Computed values

Compound & Symmetry & Functional & Net magnetic moment [μB per atom] \\
\hline
ZrTi$_{5}$C$_{3}$ & C2/m, monoclinic & r²SCAN & 0.00 \\